First-principles data

* TaSi2 (space group I4/mmm, No. 139): BLYP near-Fermi-level density of states (DOS, window half-width ≈ 0.4 eV) 0.293 states/eV per atom
* Y6ZnCdN2 (space group Pmma, No. 51), 2 + 2 superlattice: DFT (PBEsol) near-Fermi-level density of states (DOS, window half-width ≈ 0.4 eV) 0.909 states/eV per atom
* Ru6Al5Ge (space group Cmmm, No. 65): AM05 near-Fermi-level density of states (DOS, window half-width ≈ 0.4 eV) 0.678 states/eV per atom
* NbWB4 (space group R-3m), 2 + 2 superlattice: r2SCAN meta-GGA near-Fermi-level density of states (DOS, window half-width ≈ 0.4 eV) 0.247 states/eV per atom
* Pd2NiPtSi2 (space group P-4m2), 1 + 1 superlattice: WC near-Fermi-level density of states (DOS, window half-width ≈ 0.4 eV) 0.207 states/eV per atom
* Fe3CuSb4Te4 (space group Pm, No. 6): r2SCAN meta-GGA (remark: not the ground state) near-Fermi-level density of states (DOS, window half-width ≈ 0.4 eV) 0.366 states/eV per atom, spin polarization P close to the Fermi level -67.11 %, maximum site-projected spin moment 2.919 μ_B
* FeRuN4 (space group P21212), 2 + 2 superlattice: WC near-Fermi-level density of states (DOS, window half-width ≈ 0.4 eV) 0.739 states/eV per atom
* InSn (space group P4/nmm, No. 129), 2 + 2 superlattice: HSE06 hybrid DFT near-Fermi-level density of states (DOS, window half-width ≈ 0.4 eV) 0.418 states/eV per atom
* TiV2MoN2 (space group Imm2, No. 44): SG4 near-Fermi-level density of states (DOS, window half-width ≈ 0.4 eV) 0.668 states/eV per atom
* SrCuAlN (space group P4/nmm, No. 129): mBEEF (remark: doubtful) near-Fermi-level density of states (DOS, window half-width ≈ 0.4 eV) 0.282 states/eV per atom
* W2Rh4CuNi (space group P4/nmm, No. 129), 2 + 2 superlattice: r2SCAN meta-GGA near-Fermi-level density of states (DOS, window half-width ≈ 0.4 eV) 0.663 states/eV per atom
* Y4Zn2MgAl (space group P4/mmm, No. 123), 1 + 1 superlattice: r2SCAN meta-GGA near-Fermi-level density of states (DOS, window half-width ≈ 0.4 eV) 0.686 states/eV per atom
* SrPt2Sb2 (space group P4/nmm): r2SCAN+rVV10 near-Fermi-level density of states (DOS, window half-width ≈ 0.4 eV) 0.463 states/eV per atom
* MnPdAl2 (space group P4/mmm, No. 123): LAK near-Fermi-level density of states (DOS, window half-width ≈ 0.4 eV) 0.370 states/eV per atom, spin polarization P close to the Fermi level -8.21 %, maximum site-projected spin moment 3.452 μ_B
* Ag8InSbBi2 (space group P-4m2), 2 + 2 superlattice: AM05 near-Fermi-level density of states (DOS, window half-width ≈ 0.4 eV) 0.326 states/eV per atom
* B1 MnO: rMGGAC (remark: not the ground state) near-Fermi-level density of states (DOS, window half-width ≈ 0.4 eV) 0.170 states/eV per atom, spin polarization P close to the Fermi level 86.10 %, maximum site-projected spin moment 4.562 μ_B; vs observed: ordered moment = 5 μB (for Mn, neutron diffraction)
* V10PtRh (space group Pmmm, No. 47), 1 + 1 superlattice: DFT-LDA near-Fermi-level density of states (DOS, window half-width ≈ 0.4 eV) 0.885 states/eV per atom
* AgCu2I4 (space group P-42m, No. 111): r2SCAN meta-GGA near-Fermi-level density of states (DOS, window half-width ≈ 0.4 eV) 0.780 states/eV per atom
* V2Ru4ZnSi (space group P4/mmm), 1 + 1 superlattice: r2SCAN meta-GGA near-Fermi-level density of states (DOS, window half-width ≈ 0.4 eV) 0.215 states/eV per atom
* BaSrMgZnN (space group Pmmm, No. 47), 1 + 1 superlattice: revTPSS near-Fermi-level density of states (DOS, window half-width ≈ 0.4 eV) 0.661 states/eV per atom
* 2H-NbS2 (space group P6_3/mmc, No. 194): rVV10 near-Fermi-level density of states (DOS, window half-width ≈ 0.4 eV) 0.731 states/eV per atom
* In3Ga3As2Sb4 (space group C222), 2 + 2 superlattice: HSE12 near-Fermi-level density of states (DOS, window half-width ≈ 0.4 eV) 0.338 states/eV per atom
* Ti2TaWMo2Co2 (space group Pmm2, No. 25), 2 + 2 superlattice: r2SCAN meta-GGA near-Fermi-level density of states (DOS, window half-width ≈ 0.4 eV) 0.787 states/eV per atom, spin polarization P close to the Fermi level 23.33 %, maximum site-projected spin moment 1.622 μ_B
* Pt2InGaSi2 (space group P2_1/m, No. 11), 2 + 2 superlattice: DFT-LDA near-Fermi-level density of states (DOS, window half-width ≈ 0.4 eV) 0.321 states/eV per atom